Computed values

A surface Ru atom (bonded to H and 9 Ru; level with the adsorbate-free surface's top heavy atom; one of 6 alike) beside the adsorbed product of the step SiH3* → SiH2* + H* (earlier: SiH4 dissociates at its bond to H) on bare Ru(0001) slab (adsorbed at an areal density of 0.99/nm²) was studied in r2SCAN+rVV10 (remark: the product may have lower forms), where its internuclear distance of the ruthenium-hydrogen bond equals 1.95 Å, its shortest Ru–Ru bond length equals 2.58 Å and its longest Ru-Ru bond distance equals 2.72 Å.

A surface Ru atom (bonded to H, 6 Al and 4 Ru; level with the adsorbate-free surface's top heavy atom) beside reacted SiH2 (split into SiH (on Ru) and H (on Ru)) on pristine RuAl(110) (adsorbed at an areal density of 1.00/nm²) was studied in r2SCAN+rVV10 (remark: other products may be lower), where its internuclear distance of the ruthenium-hydrogen bond equals 1.87 Å, its shortest Ru–Al bond length equals 2.56 Å, its Ru-Al bond length (max) equals 2.62 Å, its shortest Ru–Ru bond length equals 2.89 Å and its longest Ru-Ru bond distance equals 3.03 Å.